Ru<sub>2</sub>TiMg<sub>2</sub> (I4/mmm, #139), (001) facet, slab: large by RPBE -> E<sub>ad</sub> of H using RPBE -0.49 eV, DFT-RPBE CO adsorption energy -1.35 eV, difference in adsorption energy (H minus CO) calculated with the RPBE functional 0.86 eV
ZnCu<sub>2</sub>Pd (P4/mmm, #123), (111) facet, slab: large by RPBE -> E<sub>ad</sub> of H using RPBE -0.24 eV
Zn<sub>7</sub>Ru<sub>8</sub>NiSb<sub>8</sub> (Fm-3m, #225), (111) facet by RPBE -> E<sub>ad</sub> of H using RPBE -0.30 eV
LaAg2Cd8In (I41/amd), slab: large by RPBE (remark: relaxed again to a volume 9% larger than its try's) -> E<sub>ad</sub> of H using RPBE 0.25 eV, DFT-RPBE CO adsorption energy -0.54 eV, difference in adsorption energy (H minus CO) calculated with the RPBE functional 0.79 eV
Ti2Zn2N (P-3m1), (0001) surface, slab: large by RPBE -> E<sub>ad</sub> of H using RPBE 0.00 eV, E<sub>ad</sub> of Cl using RPBE -1.28 eV, difference in energy of adsorption (H minus Cl) at the GGA-RPBE level 1.28 eV
Nb<sub>4</sub>TiS<sub>4</sub> (R-3m, #166), (01-15) facet by RPBE -> E<sub>ad</sub> of H using RPBE -0.57 eV
RuTi<sub>2</sub>Mg<sub>2</sub> (I4/mmm, #139), (001) facet, slab: large by RPBE -> E<sub>ad</sub> of H using RPBE -0.03 eV, DFT-RPBE CO adsorption energy -1.51 eV, difference in adsorption energy (H minus CO) calculated with the RPBE functional 1.48 eV
BiPt<sub>15</sub>Ti<sub>4</sub> (R-3m, #166), (0001) facet, slab: large by RPBE -> E<sub>ad</sub> of H using RPBE -0.18 eV, DFT-RPBE CO adsorption energy -1.06 eV, difference in adsorption energy (H minus CO) calculated with the RPBE functional 0.87 eV